Ir4Cu in I4/m, (101) surface, 9.6 Å film
functional: r²SCAN
surface energy: 2.96 J/m2

In₆Cu₇ in R3̄m, (101̄1) surface plane, slab thickness = 4.4 Å
functional: HSE
remark: doubtful: it includes the strain energy of another functional's geometry
surface energy: 0.77 J/m2

Hf₄CN₃ in P3̄m1, (101̄0) surface plane, slab thickness = 10.9 Å
functional: r²SCAN
surface energy: 2.43 J/m2

Mg2La3In in P4/mmm, (110) surface, 8.3 Å film
functional: r2SCAN+rVV10
surface energy: 0.93 J/m2

NiPtRu₂ in R3m, (112̄0) surface plane, slab thickness = 4.0 Å
functional: GGA-PBEsol
surface energy: 2.79 J/m2

MnCu4S5 in I-4, (100) surface, 8.1 Å film
functional: MACE-MPA-0 (machine-learned potential)
surface energy: 0.42 J/m2

SnNi₂LaP in P4/nmm, (100) surface plane, slab thickness = 8.5 Å
functional: r²SCAN
surface energy: 1.10 J/m2

Sn₂ZnPdSr in P4/nmm, (100) surface plane, slab thickness = 4.5 Å
functional: r2SCAN+D3(BJ)
surface energy: 0.95 J/m2